Calculated properties

According to r2SCAN+rVV10, the (201) surface of NaCuSnTe$_2$ (Pnma) (remark: perhaps lowered by a distortion) has a surface energy of 0.30 J m⁻². According to band alignment in G0W0 (on r2SCAN's bands), the (001) surface of SrO$_2$ (I4/mmm) has a G₀W₀ ionization energy (IE) of the lowest-energy facet of 6.77 eV and an electron affinity χ at the G_0W_0 level of 0.86 eV. At the HSE06 level, HfV6O17 (C2) shows a computed bandgap energy of 3.51 eV. At the HSE06 level, La$_7$BiO$_{12}$ (R$\bar{3}$) shows a computed minimum direct band gap of 4.40 eV.